Computed values

silicon vacancy near the interface between SiO2 and Si(001) in model 3, 3.4 Å into the Si from interface 1 | TASK (remark: one site in one model; one charge is only metastable; includes a wider rearrangement of the stack; the same calculation in HSE06 missed its lab check) | E(-1/-2) − E_V, with E_V of Si: 1.17 eV